Calculated properties

HISS predicts that NpO2F2 [R-3m] has a theoretical band-gap energy of 5.41 eV. MS1 gives Ir2InB [Cmcm] (remark: doubtful: it includes the strain energy of another functional's geometry) a formation energy per atom of -0.10 eV atom⁻¹. hybrid DFT (HSE06) gives Pb2Sn2MgS5 [R3m] a theoretical band-gap energy of 0.30 eV. DFT (LDA) gives TiIr2Al [Fm-3m] a volume of 13.8 Å³/atom. rev-vdW-DF2 predicts that SnGeSTe [Pm] (+3% uniaxial strain along [010]) has an electron effective mass of 0.23 m₀. hybrid DFT (HSE06) predicts that CoCu3Al6 [P3m1] has a density of states within about 0.2 eV of the Fermi energy of 0.143 states/eV per atom. DFT (r2SCAN) predicts that Cu4AgSn [C2/m] has a volume of 14.2 Å³/atom. hybrid DFT (HSE06) predicts that MnRu5Si4 [P4/mmm] (remark: not the ground state) has a formation energy per atom of -0.74 eV atom⁻¹. rev-vdW-DF2 gives TiSnPtSe6 [P3m1] (+2% uniaxial strain along [1-100], other dimensions held) a theoretical band-gap energy of 0.00 eV. hybrid DFT (HSE06) gives La4Al2O [I4/mmm] a density of states within about 0.2 eV of the Fermi energy of 0.512 states/eV per atom. HSE06+D3(BJ) gives C28H14Cl2N4 [P-1] (biaxially strained by +0.75% in the (001) plane) (remark: doubtful: the k-mesh, or the interpolation on it, may be too coarse) a theoretical band-gap energy of 0.23 eV. DFT (r2SCAN) predicts that BiGaSO6 [P312] has a volume of 11.3 Å³/atom.